Computed values

magnesium aluminum oxide (MgAl₂O₄) (Fd-3m, no. 227), spinel, (111)[11-2] shear, all other stress components relaxed by DFT (r2SCAN) (remark: past the first instability in r2SCAN) -> length of the most stretched Mg–O bond at 52.5% shear strain 2.478 Å